First-principles data

cubic CuAl$_2$Se$_4$ [No. 227]
functional: WC
remark: doubtful: it includes the strain energy of another functional's geometry
energy of formation: -0.63 eV/atom

alpha-quartz SiO2 [P3221]
functional: DFT (LDA)
energy of formation: -3.12 eV/atom
measured: formation enthalpy -910.7 kJ/mol (alpha quartz, single crystal, 298.15 K)

orthorhombic HfNbTi$_2$O$_8$ [No. 35]
functional: MACE-MPA-0 (machine-learned potential)
energy of formation: -3.17 eV/atom

trigonal Mg$_6$S$_5$Se [No. 156]
functional: DFT-PBEsol
energy of formation: -1.38 eV/atom